Calculated properties

A neutral Ti vacancy (next to 6 N) in Ti5CN4 [C2/m] (30-atom cell) was studied in DFT (PBEsol), where its density of states within about 0.4 eV of the Fermi level equals 0.298 states/eV per atom. A substitutional Ta impurity at the Hf site (Ta_Hf) (site 1 of 2) in tetragonal Sn2Hf3Ca3C2 [P-4m2] (16.7% Ta) was studied in optB88-vdW, where its density of states within about 0.4 eV of the Fermi level equals 0.457 states/eV per atom. Within DFT (PBE), a neutral As-site vacancy (V_As) in tetragonal NiAgSrAs2 [I-4m2] (under +2% of biaxial strain in the (001) plane, 25-atom cell) is found to have a density of states within about 0.4 eV of the Fermi level of 0.509 states/eV per atom. tetragonal Al2NiRu [P4/mmm] was studied in optB88-vdW, where its density of states within about 0.4 eV of the Fermi level equals 0.358 states/eV per atom. A neutral N vacancy (next to 4 Ti and 2 Zr) in ZrTiN2 [Pmmn] (32-atom cell) was studied in DFT (PBEsol), where its density of states within about 0.4 eV of the Fermi level equals 0.391 states/eV per atom. A substitutional O impurity at the N site (O_N) (site 2 of 3) in rhombohedral NbTi4N5 [R-3m] (20% O) was studied in DFT (PBE), where its density of states within about 0.4 eV of the Fermi level equals 0.481 states/eV per atom. Within LAK, Ta2WSi6 [C222] is found to have a density of states within about 0.4 eV of the Fermi level of 0.248 states/eV per atom. trigonal TaLi2O2 [P-3m1] was studied in SCAN, where its density of states within about 0.4 eV of the Fermi level equals 0.155 states/eV per atom. The neutral H interstitial (H_i) in tetragonal NiCoSi4 [P4/mmm] (24-atom cell) was studied in r2SCAN meta-GGA, where its density of states within about 0.4 eV of the Fermi level equals 0.142 states/eV per atom. Al substituting for Ge (next to 4 Ge) in Ge3Sn [P-4m2] (4.17% Al) was studied in LAK (remark: doubtful: the k-mesh, or the interpolation on it, may be too coarse), where its density of states within about 0.4 eV of the Fermi level equals 0.155 states/eV per atom. A substitutional Nb impurity at the Zr site (Nb_Zr) in C15 Zn2Zr (1 in 8) was studied in rev-vdW-DF2, where its density of states within about 0.4 eV of the Fermi level equals 0.951 states/eV per atom. Within DFT-LDA, hexagonal ZrCl3 (zirconium trichloride) [P63/mcm] (remark: doubtful) is found to have a density of states within about 0.4 eV of the Fermi level of 0.706 states/eV per atom.